Calculated properties

detailed balance with unit sticking on r2SCAN+rVV10//rev-vdW-DF2 gives Ru(acac)3 on Ru(10$\bar{1}$1) (acac: acetylacetonate) (remark: the same calculation in rev-vdW-DF2 missed its lab check on binding energies; close to its periodic image, so may depend on the cell's size) a log10 k$_{des}$ (s⁻¹) at 200 °C of -45.9, a log10 k$_{des}$ (s⁻¹) at 300 °C of -33.6 and a log10 k$_{des}$ (s⁻¹) at 400 °C of -25.0.
HSE06 on r2SCAN+rVV10 geometries gives Ca-doped antipolar orthorhombic Pbca HfO$_{2}$ with 3.12% Ca on the cation sites and 1.56% charge-compensating O vacancies on the O sites (ε$_{xx}$ = ε$_{yy}$ = +1% referred to the polar phase's (001) plane, this phase's own lowest-energy orientation, one SQS realization, Hf$_{31}$CaO$_{63}$) (remark: not checked against measurements) a highest occupied level relative to that of the polar Pca2_1 film, aligned at the anions of -0.10 eV and a conduction band minimum relative to that of the polar Pca21 film (aligned at the anions) of 0.26 eV.
r2SCAN+rVV10//rev-vdW-DF2 predicts that the CH$_{2}$C(CH)CH$_{2}$ adsorbate on the mixed molybdenum/nitrogen termination of beta-Mo$_{2}$N(001) (remark: the same calculation in rev-vdW-DF2 missed its lab check; the program warned about an electronic state) has a formation energy referenced to gas-phase CH$_{4}$ and H$_{2}$ of 2.62 eV.
RPBE//rev-vdW-DF2 predicts that Cl/RuAl(100) (adatom, Al-terminated surface, preadsorbed CH$_{3}$ at 5.6 nm⁻²) (cell cross-section 1.07 nm^2) (remark: the same calculation in rev-vdW-DF2 missed its lab check on clean surfaces) has an adsorption energy ΔE$_{ads}$ (exothermic negative) of -3.21 eV and a ΔE$_{ads}$ relative to the clean surface (positive = weaker adsorption) of 0.70 eV.